Computed values

HfSiO4 [I41/amd, tetragonal], hydrogen interstitial complexed with a phosphorus atom occupying a silicon lattice site, charge -1, spin 1/2, about C1 symmetry, nucleus: O with 1 P at 1.73 Å and 2 Hf at 2.09 to 2.12 Å, 1.73 Å from the atom with the most spin | DD-PBE0 on HSE06 geometries (remark: this charge is never the stable one; the sign means little, as η is near 1) | quadrupole coupling eQVzz/h of ¹⁷O: -3.68 MHz
rock-salt SrO with 1 Mg for Sr in 16 formula units, stress-free | r2SCAN+rVV10 (remark: not checked against measurements) | energy relative to 0.937 rock-salt SrO + 0.063 rock-salt MgO: 100.0 meV per formula unit
dissociation of adsorbed SiH2I2 into adsorbed SiHI2 and adsorbed H on the Si-terminated (011) surface of IrSi (b < a < c setting) precovered with 19.1 Ir per nm², surface cell area 1.57 nm² | harmonic transition-state theory on r2SCAN+rVV10//rev-vdW-DF2 (remark: the same calculation in rev-vdW-DF2 missed its lab check on clean surfaces' barriers; it may split as it lands; the saddle has no imaginary mode on a rigid slab; the surface itself rearranges) | log10 of the forward rate constant in s⁻¹ (200 °C): 9.9 | log10 of the forward rate constant in s⁻¹ (300 °C): 10.3 | log10 of the forward rate constant in s⁻¹ (400 °C): 10.6
aqueous cleavage of the Si-O bond of SiF2-O in the ring SiF2O(SiH2O) (a cluster model of strained SiO2) by HF with H3O⁺, reactants plus 3 explicit H2O, preformed etchant complex conc. 1 M, associative mechanism | ωB97M-V/C-PCM//B3LYP-D4 (remark: this method missed its lab check) | Gibbs energy of the reactant complex relative to the separated reactants (25 °C): 34.5 kJ/mol | Gibbs energy of the intermediate relative to the separated reactants (adduct, 25 °C): -19.5 kJ/mol | Gibbs energy of the product complex relative to the separated reactants (25 °C): -100.8 kJ/mol
MgAl2O4 spinel [Fd-3m, cubic], lead atom occupying a magnesium lattice site, atoms exchanged with reservoirs of the pure elements | HSE06 (remark: not checked against measurements) | formation energy with Fermi level in mid gap: 6.83 eV | most stable charge with Fermi level in mid gap: 0.00 e | formation energy with Fermi level at valence band top (charge +2): 0.91 eV | formation energy with Fermi level at valence band top (charge +1): 3.51 eV | formation energy with Fermi level at valence band top (charge 0): 6.83 eV
a single Pd adatom at a B step (with a triangular microfacet) of Ti(0001) | PBEsol (remark: the same calculation in r2SCAN+rVV10 missed its lab check on barriers) | hopping barrier on the upper terrace: 0.174 eV | hopping barrier along the step's foot: 0.015 eV | barrier for descending the step by a hop, from its upper edge: 1.217 eV | Ehrlich-Schwoebel barrier by a hop (descent saddle less terrace saddle): 1.118 eV | barrier for descending the step by exchange, from its upper edge: 0.303 eV | Ehrlich-Schwoebel barrier by exchange (descent saddle less terrace saddle): 0.204 eV
w-AlN, scandium atom occupying an aluminum lattice site complexed with a lithium atom occupying an aluminum lattice site, charge -1, spin 1/2, about Cs symmetry, nucleus: Sc with 5 N at 2.03 to 2.78 Å, part of the defect, 2.05 Å from the atom with the most spin | PBEsol on HSE06 geometries (remark: not checked against measurements) | quadrupole coupling eQVzz/h of ⁴⁵Sc: -21.2 MHz
the aqueous cleavage of the Si-Ge bond of Si(SiH3)2(OH)-GeH3 (a cluster model of SiGe) by F⁻, 3 further explicit waters, etchant at 1 mol/L, associative path | ωB97M-V/SMD//B3LYP-D4 (remark: this method missed its lab check; a lower path may exist; ωB97M-V's barriers for Ge and SiGe are far above those from measured etch rates) | gas-phase electronic part of the Gibbs energy barrier at 25 °C: -113.4 kJ/mol | continuum solvation part of the Gibbs energy barrier at 25 °C: 87.6 kJ/mol | zero-point part of the Gibbs energy barrier at 25 °C: 11.7 kJ/mol | thermal enthalpy part of the Gibbs energy barrier at 25 °C: -3.4 kJ/mol | entropic (-TΔS) part of the Gibbs energy barrier at 25 °C: 63.5 kJ/mol
orthorhombic (Pca2_1) Hf0.5Zr0.5O2(001) ferroelectric capacitor with W(110) electrodes at zero bias, ordered-alloy slab of 8 cation planes, bcc W strained to fit the slab, abrupt single-domain approximation, all terminating cations at the upper interface exchanged for Al with 1/2 O taken out there for each, upward polarization with respect to cubic fluorite | LDA on r2SCAN+rVV10 geometries (remark: the same calculation in HSE06 missed its lab check) | electron barrier (interface that the polarization points toward): 1.32 eV
amorphous Ga-Zn-O with Ga:Zn = 1:1, Ga atom (with a share of the trapped electrons; neighbours O at 1.92, 1.92 and 2.07 Å; nearest metal Zn at 2.36 Å; 3.43 Å from the defect) at interstitial H (charge -1; as a hydroxyl; nearest metals Ga at 2.4 Å, Zn at 2.5 Å, Zn at 2.5 Å, Ga at 2.8 Å and Ga at 3.0 Å) | LAK ΔSCF on r2SCAN geometries (remark: not checked against measurements; a learned potential made the glass; metals trap two of the electrons; without the cell's charged background, about 0.2 eV higher per unit of positive charge) | core-level Ga 2p binding-energy shift (relative to its element's mean in the defect-free film): -0.63 eV
tetragonal SrTiO3 [I4/mcm, tetragonal], manganese atom occupying a titanium lattice site, charge -2, spin 5/2, about Ci symmetry, nucleus: Ti with 6 O at 1.81 to 2.03 Å, 3.88 Å from the atom with the most spin, mean of 4 alike | PBEsol on HSE06 geometries (remark: some of the distortion may be the host's own) | net spin on the atom (in its Voronoi cell): 0.051 electrons
amorphous Si3N4 terminated with 4.3 F and 4.3 NH per nm², C atom (bonded to 3 H and Al; one of 2 alike) of intact adsorbed AlMe2Cl, areal coverage of 0.86 per square nanometer | r2SCAN ΔSCF on r2SCAN+rVV10 geometries (remark: its lab check passed, but had no case like this; one small patch, and a learned potential made the glass; the surface is metastable, as it has a lower form) | core-level C 1s binding energy (from the vacuum level of the adsorbate-free surface, calibrated to one measured line): 287.70 eV
Co(PF3)3* → Co(PF3)2* + PF3* on Co/Si-terminated CoSi2(110) | rev-vdW-DF2 (remark: this method missed its lab check) | activation barrier from the adsorbed reactant: 0.82 eV
ordered Sc0.125Al0.875N [Cm, monoclinic], niobium atom occupying an aluminum lattice site, ordered compound, not a random alloy, Wyckoff site 2a, 4 × N at d_avg = 1.91 Å | DD-RSH-CAM | distance from the Nb atom to its nearest neighbour, N (charge +2): 1.92 Å | displacement of the Nb atom from the lattice site (charge +2): 0.04 Å | distance from the Nb atom to its nearest neighbour, N (charge +1): 1.96 Å | displacement of the Nb atom from the lattice site (charge +1): 0.08 Å | distance from the Nb atom to its nearest neighbour, N (charge 0): 2.07 Å | displacement of the Nb atom from the lattice site (charge 0): 0.24 Å
zincblende GaAs [F-43m, cubic], platinum interstitial, with 1 × 10²⁰ cm⁻³ of charge-neutral defects | r2SCAN + T-matrix and Boltzmann transport (remark: this method missed its lab check; rough, as an atom is too loosely held to be harmonic) | mean phonon-defect scattering rate from the force-constant change alone (0.5 THz): 0.57 ns⁻¹ | mean phonon-defect scattering rate from the force-constant change alone (1 THz): 260 ns⁻¹ | mean phonon-defect scattering rate from the force-constant change alone (1.5 THz): 55 ns⁻¹ | mean phonon-defect scattering rate from the force-constant change alone (2 THz): 70 ns⁻¹ | mean phonon-defect scattering rate from the force-constant change alone (3 THz): 92 ns⁻¹ | mean phonon-defect scattering rate from the force-constant change alone (4 THz): 41 ns⁻¹
regular Si atom (as a self-trapping site) near the interface of SiO2 on Si3N4, at a depth of 2.4 Å in amorphous Si3N4 from interface 1, 4-fold coordinated by N | TASK (remark: one site in one model; shallow levels aren't counted) | stable charge with the Fermi level at the VBM of amorphous Si3N4: 0.00 e | stable charge with the Fermi level at the CBM of amorphous Si3N4: -2 e
amorphous In-Zn oxide (In:Zn = 2:1), In atom (with a share of the trapped electrons; neighbours O at 2.13, 2.27, 2.28, 2.34 and 2.43 Å; nearest metal In at 2.88 Å; 1.66 Å from the defect) at an O vacancy (charge 0; the missing O was bonded to 3 In; nearest metals In at 1.3 Å, In at 1.7 Å, In at 3.4 Å, Zn at 3.5 Å and In at 3.5 Å) | LAK on r2SCAN geometries (remark: such values missed their lab check, which had only other elements; a learned potential made the glass; the structure isn't a minimum in HSE06; it may ionize in a larger cell; includes a lasting rearrangement of the glass) | quadrupole coupling C_Q of ¹¹⁵In: -107 MHz | field-gradient asymmetry η: 0.61
GaN [F-43m, cubic], tensile loading in the [110] direction, uniaxial stress state | r2SCAN | shortest Ga-N distance (among the unstrained crystal's neighbours, at the highest stress): 1.92 Å | longest Ga-N distance (among the unstrained crystal's neighbours, at the highest stress): 2.18 Å
Ni_ad on free-standing ML β-As | HSE06 (remark: such sites, shapes and spins missed their lab check) | net spin moment (charge +1): 1 μB | distance from the Ni atom to its nearest neighbour, As (charge +1): 2.41 Å | height of the Ni atom above the sheet's outer atomic plane (charge +1): 1.18 Å | Bader charge of the Ni atom (charge +1): 0.36 e | net spin moment (charge 0): 0.0 μB | distance from the Ni atom to its nearest neighbour, As (charge 0): 2.33 Å
the gas-phase dissociative electron attachment e⁻ + GeCl2(OEt) → GeCl(OEt)⁻ + Cl | CCSD(T)//ωB97X-D3(BJ) (remark: not checked against measurements) | thermochemical threshold energy at 0 K: 1.00 eV
amorphous In-Ga-Zn oxide (In:Ga:Zn = 1:3:2), Ga atom (bonded to 4 O; 3.20 Å from the defect) at an O vacancy with one H 3.9 Å away (charge -1; as H on metal; the missing O was bonded to 1 Ga and 3 Zn; the metals nearest to the vacant site are Ga at 1.6 Å, Zn at 1.6 Å, Ga at 2.0 Å, Ga at 3.2 Å and Ga at 3.3 Å) | r2SCAN (remark: such values missed their lab check; a learned potential made the glass; it may ionize in a larger cell; metals trap two of the electrons, and in HSE06 such forms are almost never as stable as charge +1) | quadrupole coupling C_Q of ⁷¹Ga: 13.0 MHz | field-gradient asymmetry η: 0.30
the aqueous cleavage of the In-P bond of In(OH)2(H2O)-PH2 (a cluster model of InP) by water (helped by NH3), 3 further explicit waters, etchant at 1 mol/L, hydrolysis | PBE0-D3(BJ)/SMD//B3LYP-D4 (remark: this method missed its lab check; the change with temperature is unreliable; the metal has fewer neighbors than in many solids, so may react far more easily than its film; the metal may hold too few waters; ωB97M-V's barriers on metals are below measured ones) | log10 of the Eyring rate per bond in s⁻¹ (80 °C, 1 mol/L of etchant): -1.2
polar orthorhombic (Pca21) HfO2 with N on 3.12% of the anion sites and compensating vacancies on 1.56% of the O sites, (001) film at 0% biaxial strain, Hf32O61N2 cell | r2SCAN+rVV10 (remark: not checked against measurements) | lattice constant a: 5.227 Å | lattice constant b: 5.020 Å | lattice constant c: 5.063 Å
Nb4N3 [I4/mmm, tetragonal], chromium interstitial | optB86b-vdW on r2SCAN geometries (remark: not checked against measurements) | solution energy (against bulk Cr): 4.83 eV